DFT results

When TaS$_{2}$Cl$_{2}$ (C2/m) is calculated with DFT (PBE), the calculated least direct gap is 1.53 eV.